Calculated properties

Sc₂InAlO₆ in Cm, no. 8 was studied in MACE-MPA-0 (machine-learned potential) (remark: doubtful: the cell and its end members may not have kept one structure), where its enthalpy of mixing ΔH_mix from the C2/m end members InScO₃ and AlScO₃ equals 81.84 meV atom⁻¹.